Simulation summary

BeAs₂ [C2/c, no. 15], +1.6% (001) biaxial strain, out-of-plane dimension fixed by r2SCAN → mean electron effective mass 0.17 m_e